Cr<sub>2</sub>CoSe<sub>3</sub>S (Cm) / DFT-r2SCAN / hydrostatic pressure coefficient of the energy gap: -40.3 meV/GPa / calculated band gap volume deformation potential: 2.69 eV / calculated direct band gap deformation potential ∂E<sub>g</sub>,dir/∂ln V: 1.44 eV / volume scaling exponent of the magnetic moment: 0.43 / bulk modulus: 66.6 GPa
ZrK<sub>2</sub>F<sub>6</sub> (Cmcm) / DFT-r2SCAN / hydrostatic pressure coefficient of the energy gap: 19.0 meV/GPa / calculated band gap volume deformation potential: -0.89 eV / calculated direct band gap deformation potential ∂E<sub>g</sub>,dir/∂ln V: -0.97 eV / bulk modulus: 46.7 GPa
CaSr<sub>2</sub>Ba<sub>3</sub>O<sub>6</sub> (C2/m) / DFT-r2SCAN / hydrostatic pressure coefficient of the energy gap: -22.6 meV/GPa / calculated band gap volume deformation potential: 1.91 eV / calculated direct band gap deformation potential ∂E<sub>g</sub>,dir/∂ln V: 1.92 eV / bulk modulus: 84.8 GPa
Mn2ZrGe4O12 (P4/nbm) / r2SCAN+U / hydrostatic pressure coefficient of the energy gap: -21.6 meV/GPa / calculated band gap volume deformation potential: 3.08 eV / calculated direct band gap deformation potential ∂E<sub>g</sub>,dir/∂ln V: 3.08 eV / volume scaling exponent of the magnetic moment: 0.04 / bulk modulus: 142 GPa